Cr4SbSe8 (R-3m), Se-site Te (3-fold site), sublattice concentration 1/16 by HSE06 hybrid DFT → net spin moment of the cell 22.48 μB, largest spin moment on one atom 3.214 μB
copper selenate (CuSeO4) (C2/c), Se-site Ta, sublattice concentration 1/6 by r2SCAN meta-GGA → net spin moment of the cell 5 μB, largest spin moment on one atom 0.693 μB
CrTl2AgCl6 (C2/m), neutral Cr self-interstitial, 30-atom supercell by HLE17 → net spin moment of the cell 15 μB, largest spin moment on one atom 3.852 μB
ordered CdSe0.25Te0.75 (Pc), neutral missing Cd atom (site 1 of 4), 32-atom supercell by r2SCAN meta-GGA (remark: doubtful: the moment doesn't fit the electron count, so bands are partly filled on this k-mesh) → net spin moment of the cell 0.552 μB, largest spin moment on one atom 0.075 μB